Simulation summary

DFT (PBEsol) gives a sheet of HfSnS2Se2 (+3% uniaxial strain in its plane, at right angles to a shortest lattice vector, other dimensions held) a strain energy of 6.260 meV per atom and an in-plane uniaxial stress (+ tensile, − compressive) of 1.555 N/m.